{"formula": "Ga₂GeTe₄", "sg": "I4̄2m", "xc": "r2SCAN+rVV10", "states at the Fermi level [per eV per atom]": 0.091}